LDA gives RuCo3GeSi3 in R3 (-3% biaxial strain in the (0001) plane, other dimensions held) a net magnetization of 0.00 μB per atom.